r²SCAN run on Y2O3 (Ia-3), bixbyite-type structure, in tension along [100], other stresses relaxed finished: length of the most stretched Y–O bond at 0% tensile strain = 2.285 Å, length of the most stretched Y–O bond at 1% tensile strain = 2.290 Å, length of the most stretched Y–O bond at 2.5% tensile strain = 2.297 Å, length of the most stretched Y–O bond at 5% tensile strain = 2.310 Å, length of the most stretched Y–O bond at 7.5% tensile strain = 2.325 Å, length of the most stretched Y–O bond at 10% tensile strain = 2.341 Å